Task: estimate the DFT-HSE06 result for KBaBiCl6 (space group P-31c, no. 163).
Answer: theoretical least direct gap 5.14 eV

Task: estimate the DFT-HSE06 result for La4O4(SO4)S (space group C2).
Answer: theoretical least direct gap 4.36 eV

Task: estimate the r2SCAN+U result for beta-CoSO4.
Answer: theoretical least direct gap 3.82 eV

Q: What does DFT-HSE06 give for scotlandite (PbSO3)?
A: The theoretical least direct gap is 4.36 eV, the density is 6.36 g/cm³ and the energy above competing phases is 120 meV/atom.
As measured, it has a density of 6.4 g/cm³ (scotlandite, monoclinic, calculated from X-ray cell).

Task: estimate the r2SCAN+rVV10 result for Cr3Si11O16Se9 (space group P-3m1, no. 164).
Answer: theoretical least direct gap 1.70 eV

Q: What does DFT-HSE06 give for CsLa2CuSe6 (space group C2/c)?
A: The theoretical least direct gap is 1.53 eV.

Task: estimate the DFT-HSE06 result for RbBrCl2 (space group R-3m).
Answer: theoretical least direct gap 3.84 eV

Task: estimate the DFT-HSE06 result for NaCoSi2O6 (space group C2/c, no. 15).
Answer: theoretical least direct gap 4.17 eV

Task: estimate the DFT-HSE06 result for Li4BeAs2 (space group R3m, no. 160).
Answer: theoretical least direct gap 1.96 eV

Task: estimate the DFT-HSE06 result for akimotoite (MgSiO3).
Answer: theoretical least direct gap 8.30 eV, density 3.82 g/cm³ and energy above competing phases 108 meV/atom
Measurements on it find a density of 3.8 g/cm³ (ilmenite, 298 K). Measurements on MgSiO3 (enstatite, Pbca) find a band gap of 8.8 eV (300 K, normal-incidence specular reflectance).

Q: What does LAK give for SrMgSi (space group Pnma, no. 62)?
A: The theoretical least direct gap is 0.39 eV.

Q: What does DFT-HSE06 give for PbSe2 (space group I4/mcm, no. 140)?
A: The theoretical least direct gap is 0.73 eV.